crystal; system; functional; remark; result
α-quartz SiO₂(0001) with a silanol number of 9.7 OH/nm² (all geminal); etch step (*O)2SiF2 + FNO(g) → (*O)SiF3 + *ONO (FNO breaking the Si-O back bond), cell area 1.44 nm²; RPBE//r2SCAN+rVV10; not checked against measurements; "initial-state adsorption energy Ead (negative for binding) -0.04 eV; energy of the product state with respect to the non-interacting reactants 1.26 eV; reaction energy from separated reactants to product at the most favorable site found 1.27 eV"
clean silicon (001) surface with a 2×1 reconstruction; "reaction SiHCl3(g) → SiHCl2* + Cl* (dissociative adsorption; the two halves go to the two atoms of one dimer) at whichever two nearby dimer atoms give the lowest path (bare Si and bare Si), 2.36 nm² supercell"; RPBE//r2SCAN+rVV10; not checked against measurements; "pre-reaction adsorption energy, negative when bound 0.16 eV; overall reaction energy, from the separated reactants to the product -1.52 eV"